Calculated properties

Task: estimate the r²SCAN+rVV10 result for Li₃(TeO₃)(OH) in P2₁/m, no. 11.
Answer: field gradient Vzz (H) 4.53 ×10²¹ V/m², field gradient's asymmetry (H) 0.02, quadrupole coupling size (H) 0.313 MHz, highest NQR line (H) 0.236 MHz, field gradient Vzz (Te) -44.5 ×10²¹ V/m² and field gradient's asymmetry (Te) 0.00

Q: What does r2SCAN give for Sr2NiAsN in P4/mmm?
A: The field gradient Vzz (N) is -3.44 ×10²¹ V/m², the field gradient's asymmetry (N) is 0.00, the quadrupole coupling size (N) is 1.70 MHz and the highest NQR line (N) is 1.27 MHz.